Simulation summary

[MACE-MPA-0 (machine-learned potential)] Sc4ZnN3 (P6_3/mmc, no. 194): bulk modulus = 111 GPa
[LDA] MoTlOCl4 (C2), sheet, 2 layers (remark: doubtful): electron work function = 6.01 eV
[MACE-MPA-0 (machine-learned potential)] SnSi6Ge5 (P1, no. 1) (remark: doubtful: the cell and its end members may not have kept one structure): ΔE_mix vs. P21 SiGe and P21 SnSi = 12.11 meV atom⁻¹
[HSE06] CaNiRuGe2 (I-4m2, no. 119), Cu_Ru, substitution level 1/5: DOS within ~0.4 eV of EF = 0.305 states/eV per atom
[r2SCAN+D4] LiBa2AlS4 (P21/m), (001) surface, 15.6 Å film: surface energy γ = 0.63 J m⁻²
[HSE06] Ti5GeSi2 (Ama2), Mn substituting for Ti (site 4 of 5), 1 in 20: DOS within ~0.4 eV of EF = 0.390 states/eV per atom, spin polarization near the Fermi level = 0.25 %, M_tot per cell = 3.143 μ_B, maximum local spin moment = 3.913 μ_B
[r²SCAN] Sr3Fe2CoO9 (P-3m1, no. 164), Ca_Sr (site 2 of 2), substitution level 1/9: energy of substitution = 0.18 eV
[HSE06] KNaS (P4/nmm, no. 129), neutral V_K, 24-atom cell, μi = μi(pure element) (remark: doubtful: it includes the strain energy of another functional's geometry): formation enthalpy = 3.44 eV
[HSE06] V4MoMn5 (P4/mmm), (110) surface, 4.0 Å film (remark: doubtful): DOS within ~0.2 eV of EF = 0.616 states/eV per atom
[HSE06] YRh3B2 (P6/mmm, no. 191), S_B, substitution level 1/12: DOS within ~0.4 eV of EF = 0.264 states/eV per atom
[GGA-PBEsol] Ta3MoC2 (P3m1, no. 156), Si_C (next to 3 Mo and 3 Ta), substitution level 1/8: DOS within ~0.4 eV of EF = 0.386 states/eV per atom
[PET-MAD-S 1.6 (machine-learned potential)] La3Rh18Ga2Si10 (C2, no. 5), intermediate defect pair: pairwise interaction energy ΔE_int (positive = repulsive) = 0.011 eV
[HSE06] AgBiSF2 (Cmcm, no. 63), (100) surface plane, thickness t = 5.7 Å: valence band maximum below the vacuum level = 7.22 eV
[HSE06] RbK2P (Fm-3m, no. 225), (110) surface plane, thickness t = 16.8 Å: nearest-neighbor distance averaged over all atoms = 3.389 Å, film thickness (nucleus to nucleus) = 15.16 Å, closest atom–atom distance = 3.342 Å
[SevenNet-l3i5 (machine-learned potential)] ordered In0.75Ga0.25As0.25Sb0.75 (R3m, no. 160): lowest zone-centre optic mode frequency (negative when imaginary) = 26.63 cm^-1
[GGA-PBEsol] CdSnGeO4 (Pmc21), Si substituting for Ge, 1 in 4: cell parameter a = 3.193 Å, length of lattice vector b = 9.279 Å, unit cell dimension c = 6.172 Å, average distance from the impurity site to the 3 nearest atoms = 1.696 Å, relative change in mean atomic volume = -0.090 %
[r2SCAN+SOC] Pt7Ag5 (P2/m), (100) surface, 11.9 Å film: DOS within ~0.2 eV of EF = 0.813 states/eV per atom
[LDA] Ru7CuAl6 (P4/mmm, no. 123), Cd_Al (site 1 of 3), 8.33% Cd doping: DOS within ~0.4 eV of EF = 0.932 states/eV per atom
[r²SCAN] ordered Cd0.6Zn0.4Se0.4Te0.6 (Cm, no. 8), In_Cd (next to 4 Se), substitution level 1/9: cell parameter a = 7.633 Å, length of lattice vector b = 4.407 Å, unit cell dimension c = 18.21 Å, average distance from the impurity site to the 4 nearest atoms = 2.762 Å, relative change in mean atomic volume = 1.299 %
[GGA-PBEsol] Co9B2Ge4 (I-42m, no. 121), neutral Co_i, 30-atom cell, μi = μi(pure element): formation enthalpy = 1.14 eV
[r²SCAN] Pd6Cu2Ge (P-62m, no. 189), (10-10) surface plane, thickness t = 6.3 Å: surface energy γ = 1.55 J m⁻²
[r²SCAN] MgPSe3, Bi_Se in a sheet, substitution level 1/24 (remark: doubtful): E_vac − E_CBM = 4.73 eV
[rVV10] ordered WTe0.75S1.25 (Cm, no. 8): formation energy per atom = -0.53 eV atom⁻¹
[GGA-PBEsol] Ti4SiC2S (P-6m2, no. 187), (11-20) surface plane, thickness t = 6.2 Å: electron work function = 3.37 eV